First-principles data

When monoclinic MgSnGe2O4 [#8] is calculated with SevenNet-l3i5 (machine-learned potential) (remark: doubtful: it includes the strain energy of another functional's geometry), the formation energy is -1.34 eV/atom.